Calculated properties

| Compound | Space group | Functional | Formation energy [eV per atom] |
|---|---|---|---|
| InAl3AsPSb2 | #25 | PET-MAD-S 1.6 (machine-learned potential) | -0.37 |